With r²SCAN, we obtain for Sr$_3$Mn$_2$As$_2$F$_4$ in R$\bar{3}$m, rhombohedral a net magnetic moment μ of 0.00 μB per atom.
Calculations on Cr2PtAu in Pmmm with PBE yield a maximum on-site magnetic moment of 2.91 Bohr magnetons, a net magnetization of 0.00 T, a Fermi-level spin polarization magnitude of 0.0 % and an energy of the lowest non-ferromagnetic order relative to the ferromagnetic state of -564 meV per magnetic atom.
With PBE, we obtain for Pt13Sn3 in Im-3m a D$_{calc}$ of 18.24 g/cm^3, a formation energy with respect to competing phases of 33 meV per atom, an atomization energy per atom of 5.34 eV atom⁻¹ and a DOS at E$_F$ of 1.07 per eV per atom.
With r2SCAN+U+rVV10, we obtain for Co$_2$CrBr$_6$ in Pnn2, orthorhombic a calculated energy band gap of 0.85 eV.
With PBE, we obtain for Na$_2$(OH)I in C2/m, monoclinic a D$_{calc}$ of 2.34 g/cm^3 and an atomization energy per atom of 3.06 eV atom⁻¹.
Calculations on Gd$_4$N$_2$Se$_3$ in C2/m, monoclinic with PBE yield a D$_{calc}$ of 6.93 g/cm^3, a formation energy with respect to competing phases of -30 meV per atom and an atomization energy per atom of 5.50 eV atom⁻¹.
With r²SCAN, we obtain for RbCuCl$_4$ in C2/c, monoclinic a volume per atom of 27.2 A^3/atom.
With r2SCAN linear response, we obtain for SrReO$_3$ in Pm$\bar{3}$m, cubic a spin-wave bandwidth (linear response) of 365 meV, a Curie-Weiss temperature from linear response of -1177 K and a spin-wave velocity v$_{sw}$ from linear-response theory of 125.7 km/s.
With r²SCAN, we obtain for PrMg$_2$Zn$_4$ in I4/mmm, tetragonal a volume per atom of 18.9 A^3/atom.
Calculations on Rb$_2$UHfSe$_6$ in Fm$\bar{3}$m, cubic (no spin) with r2SCAN+rVV10 yield a volume per atom of 29.6 A^3/atom.
Calculations on Ba2Y5H12 in I4/mmm with r²SCAN yield a D$_{calc}$ of 4.21 g/cm^3, a formation energy with respect to competing phases of 38 meV per atom, an atomization energy per atom of 3.47 eV atom⁻¹ and a DOS at E$_F$ of 0.27 per eV per atom.
With r2SCAN+rVV10, we obtain for Cs$_2$SiS$_3$ in C2/m, monoclinic a D$_{calc}$ of 3.32 g/cm^3, a formation energy with respect to competing phases of -45 meV per atom and an atomization energy per atom of 3.96 eV atom⁻¹.
Calculations on FeCr$_3$S$_6$ in P$\bar{1}$, triclinic with HSE06 yield a Heyd–Scuseria–Ernzerhof (HSE06) energy gap E$_g$ of 1.04 eV.
With r2SCAN+U+rVV10, we obtain for InTiCl$_3$ in C2/m, monoclinic a volume per atom of 25.8 A^3/atom.
With HSE06, we obtain for ordered HfI$_{0.5}$Br$_{1.5}$ in Pmn2$_1$, orthorhombic a calculated lowest direct bandgap of 1.10 eV.
With r²SCAN, we obtain for NaAgPO$_4$ in Pccm, orthorhombic a calculated energy band gap of 0.63 eV.